First-principles data

Task: estimate the revPBE result for HoPO4 in I41/amd (remark: the highest of several in any direction).
Answer: long-wavelength LO phonon frequency ωLO 1124 cm^-1

Q: What does r²SCAN+D3 give for zircon-type ScPO4 in I41/amd, No. 141 (remark: the highest of several in any direction)?
A: The long-wavelength LO phonon frequency ωLO is 1210 cm^-1.

Task: estimate the vdW-DF-cx result for rock-salt EuSe (remark: the same as its TO mode, since it is a metal in this method).
Answer: long-wavelength LO phonon frequency ωLO 150 cm^-1
Measurements on it find a zone-centre LO phonon of 182 cm⁻¹ (cubic, 300 K, IR measurement).

Q: What does PBE+D3 give for sulvanite VCu3S4 (remark: the highest of several)?
A: The long-wavelength LO phonon frequency ωLO is 447 cm^-1.

Task: estimate the HSE06 result for trigonal ZrLi2F6 (remark: the highest of several in any direction).
Answer: long-wavelength LO phonon frequency ωLO 627 cm^-1

Q: What does LDA give for YAG (Al5Y3O12) in Ia-3d, No. 230 (remark: the highest of several)?
A: The long-wavelength LO phonon frequency ωLO is 856 cm^-1.

Task: estimate the RPBE result for spinel CdCr2O4 in Fd-3m (remark: the highest of several).
Answer: long-wavelength LO phonon frequency ωLO 602 cm^-1

Task: estimate the r²SCANh result for VYO4 in I41/amd, No. 141 (remark: the highest of several in any direction).
Answer: long-wavelength LO phonon frequency ωLO 988 cm^-1